{"formula": "orthorhombic HgTa3S6", "sg": "Cmcm", "xc": "DFT (r2SCAN)", "formation energy [eV per atom]": -1.06}